{"compound": "ErWC2", "space_group": "Pnma, No. 62", "method": "r²SCAN + SOC", "remark": "The undoped crystal's own electrons and holes change the coefficient by 10 μV/K or more up to 10²¹ per cm³ at 300 K, up to 10²¹ at 600 K and up to 10²¹ at 900 K, and the second set's often at heavier doping and lower temperature too. Those values, of which some even have their sign reversed, hang on the overlap, and on giving electrons and holes the same relaxation time. r2SCAN can close a real gap", "undoped conductivity over relaxation time (c, 300 K) [×10¹⁸ per Ω m s]": 190, "undoped conductivity over relaxation time (c, 600 K) [×10¹⁸ per Ω m s]": 190, "undoped conductivity over relaxation time (c, 900 K) [×10¹⁸ per Ω m s]": 180}
{"compound": "CuScTe2", "space_group": "R3m, No. 160", "method": "HSE06 + SOC", "undoped conductivity over relaxation time (a, 300 K) [×10¹⁸ per Ω m s]": 0.0013, "undoped conductivity over relaxation time (a, 600 K) [×10¹⁸ per Ω m s]": 0.17, "undoped conductivity over relaxation time (a, 900 K) [×10¹⁸ per Ω m s]": 1.1, "undoped conductivity over relaxation time (c, 300 K) [×10¹⁸ per Ω m s]": 0.00081, "undoped conductivity over relaxation time (c, 600 K) [×10¹⁸ per Ω m s]": 0.14, "undoped conductivity over relaxation time (c, 900 K) [×10¹⁸ per Ω m s]": 0.94}
{"compound": "K2PdAs2", "space_group": "Cmcm, No. 63", "method": "HSE06 + SOC", "undoped conductivity over relaxation time (900 K) [×10¹⁸ per Ω m s]": 0.0027}
{"compound": "Sb4Se3S3", "space_group": "Pmc21", "method": "r²SCAN + SOC", "remark": "The undoped crystal's own electrons and holes change the coefficient by 10 μV/K or more up to 10¹⁸ per cm³ at 900 K, and the second set's often at heavier doping and lower temperature too. Those values hang on the gap, and on giving electrons and holes the same relaxation time. r2SCAN usually makes a gap too narrow. HSE06 gives these bands a gap of 1.40 eV", "undoped conductivity over relaxation time (a, 600 K) [×10¹⁸ per Ω m s]": 0.00060, "undoped conductivity over relaxation time (a, 900 K) [×10¹⁸ per Ω m s]": 0.036, "undoped conductivity over relaxation time (b, 600 K) [×10¹⁸ per Ω m s]": 0.00020, "undoped conductivity over relaxation time (b, 900 K) [×10¹⁸ per Ω m s]": 0.011, "undoped conductivity over relaxation time (c, 600 K) [×10¹⁸ per Ω m s]": 2.5e-05, "undoped conductivity over relaxation time (c, 900 K) [×10¹⁸ per Ω m s]": 0.0015}
{"compound": "Sr2MgSb2", "space_group": "Cmc2_1, No. 36", "method": "HSE06 + SOC", "undoped conductivity over relaxation time (600 K) [×10¹⁸ per Ω m s]": 4.7e-05, "undoped conductivity over relaxation time (900 K) [×10¹⁸ per Ω m s]": 0.0039}
{"compound": "SbAs3Se6", "space_group": "P2_1/m, No. 11", "method": "r²SCAN + SOC", "remark": "The undoped crystal's own electrons and holes change the coefficient by 10 μV/K or more up to 10¹⁸ per cm³ at 600 K and up to 10¹⁹ at 900 K, and the second set's often at heavier doping and lower temperature too. Those values, of which some even have their sign reversed, hang on the gap, and on giving electrons and holes the same relaxation time. r2SCAN usually makes a gap too narrow. HSE06 gives these bands a gap of 0.91 eV", "undoped conductivity over relaxation time (300 K) [×10¹⁸ per Ω m s]": 2e-05, "undoped conductivity over relaxation time (600 K) [×10¹⁸ per Ω m s]": 0.021, "undoped conductivity over relaxation time (900 K) [×10¹⁸ per Ω m s]": 0.25}
{"compound": "OsSbTe", "space_group": "P21/c", "method": "r²SCAN + SOC", "remark": "The undoped crystal's own electrons and holes change the coefficient by 10 μV/K or more up to 10¹⁹ per cm³ at 900 K, and the second set's often at heavier doping and lower temperature too. Those values hang on the gap, and on giving electrons and holes the same relaxation time. r2SCAN usually makes a gap too narrow. HSE06 gives these bands a gap of 1.34 eV", "undoped conductivity over relaxation time (600 K) [×10¹⁸ per Ω m s]": 0.0011, "undoped conductivity over relaxation time (900 K) [×10¹⁸ per Ω m s]": 0.037}
{"compound": "BiSe2", "space_group": "C2/m, No. 12", "method": "HSE06 + SOC", "undoped conductivity over relaxation time (300 K) [×10¹⁸ per Ω m s]": 0.00024, "undoped conductivity over relaxation time (600 K) [×10¹⁸ per Ω m s]": 0.064, "undoped conductivity over relaxation time (900 K) [×10¹⁸ per Ω m s]": 0.52}